Computed values

We ran r²SCAN+rVV10 on a C atom (bonded to 3 H and C) of intact adsorbed EtOH on amorphous HfO2 with 6.7 F per nm² (coverage 0.84 per nm²) (remark: one small patch, and a learned potential made the glass; the surface is metastable, as it has a lower form; a bond of the surface opens) and found that its C-H bond distance is 1.09 Å, its d(C–C) is 1.51 Å and its vertical distance above the highest heavy atom of the adsorbate-free surface is 0.6 Å.